Calculated properties

Formula	Space group	System	Functional	Result
rhombohedral LiTaO3	R3c	LiNbO3-type phase, stretched in the [10-10] direction under uniaxial stress conditions	r²SCAN	bond distance r_Li–O (bond with the largest elongation, ε_tensile = 0%) 2.034 Å; bond distance r_Li–O (bond with the largest elongation, ε_tensile = 1%) 2.050 Å; bond distance r_Li–O (bond with the largest elongation, ε_tensile = 2.5%) 2.075 Å; bond distance r_Li–O (bond with the largest elongation, ε_tensile = 5%) 2.133 Å; bond distance r_Li–O (bond with the largest elongation, ε_tensile = 7.5%) 2.215 Å; bond distance r_Li–O (bond with the largest elongation, ε_tensile = 8.8%) 2.283 Å
rhombohedral LiNbO3	R3c	LiNbO3-type, uniaxial strain perpendicular to (11-20), lateral lattice parameters fixed	r²SCAN	bond distance r_Li–O (bond with the largest elongation, ε_tensile = 0%) 2.049 Å; bond distance r_Li–O (bond with the largest elongation, ε_tensile = 1.2%) 2.085 Å; bond distance r_Li–O (bond with the largest elongation, ε_tensile = 3%) 2.148 Å; bond distance r_Li–O (bond with the largest elongation, ε_tensile = 6%) 2.283 Å; bond distance r_Li–O (bond with the largest elongation, ε_tensile = 7.5%) 2.439 Å; bond distance r_Li–O (bond with the largest elongation, ε_tensile = 8.1%) 2.521 Å